Simulation summary

The band of the antisymmetric Al-C stretch of CH3 bonded to Al (one mode per cell) at the reacting site after the step Si-H* + AlMe3 → Si-AlMe2* + CH4 on dimerized Si(100) slab (2×1 reconstruction, one terminal H per dimer atom) (slab model with a cell area of 1.2 nm²) was studied in DFT-PBEsol (remark: the product may have lower forms), where its harmonic wavenumber equals 683 cm-1.
B on Mg's site next to Li on Mg's site in MgO (Fm-3m) (charge 0, Cs symmetry, local vibrational mode: the 2nd highest of 4) was studied in HSE06 at r²SCAN's lattice (remark: its lab check passed, but had no case like this), where its harmonic wavenumber equals 1126 cm-1.
N on Se's site next to a vacancy of Zn in zinc-blende ZnSe (F-43m) (charge -2, C3v symmetry, local vibrational mode: the highest of 2, 2-fold degenerate) was studied in HSE06 at r²SCAN's lattice, where its harmonic wavenumber (64-site cell, one k-point) equals 563 cm-1.
The band of the symmetric N-H stretch of hydrogen-bonded NH2 bonded to Hf and Si (one mode per cell) at the reacting site after the step N-H* + HfI4 → N-HfI3* + HI on β-Si3N4(0001) with 6.0 NH2 and 6.0 NH per nm² (1.5 nm² cell) was studied in DFT-PBEsol (remark: such values missed their lab check in r2SCAN+rVV10; the product may have lower forms), where its harmonic wavenumber equals 3263 cm-1.
Mg on Si's site next to interstitial F in 4H-SiC (P63mc) (4H polytype, charge +1, C1 but nearly Cs symmetry, local vibrational mode: the 3rd highest of 5, mostly of atoms other than the defect's F and Mg, in a phonon gap) was studied in DFT (r2SCAN) (remark: its lab check passed, but had no case like this; the ground state's spin is unsure), where its harmonic wavenumber equals 679 cm-1 and its harmonic wavenumber (²⁶Mg in place of ²⁴Mg at the defect's Mg) equals 678 cm-1.
Within DFT (r2SCAN), the F$_\text{O}$–N$_\text{O}$ pair in zincite (ZnO) (charge +1, Cs symmetry, local vibrational mode: the only one) (remark: its lab check passed, but had no case like this) is found to have a harmonic wavenumber of 635 cm-1 and a harmonic wavenumber (¹⁵N in place of ¹⁴N at the defect's N) of 617 cm-1.
The band of the antisymmetric C-H stretch of CH2 bonded to C and three Ru (one mode per cell) at the reacting site before the step Et* → CH2=CH2* + H* (earlier: Et is adsorbed alone) on bare Ru(0001) (1.0 nm² cell) was studied in DFT-PBEsol (remark: such values missed their lab check in r2SCAN+rVV10), where its harmonic wavenumber equals 2207 cm-1.
The band of the bend of GeH bonded to three Ge (8 modes per cell) at the reacting site after the step Ge-H* + Hf(NMe2)4 → Ge-Hf(NMe2)3* + HNMe2 on H-terminated Ge(111) (one H per surface Ge atom) (slab model with a cell area of 1.2 nm²) was studied in r²SCAN+rVV10 (remark: the product may have lower forms), where its harmonic wavenumber (intensity-weighted mean) equals 575 cm-1 and its harmonic wavenumber with D in place of H equals 411 cm-1.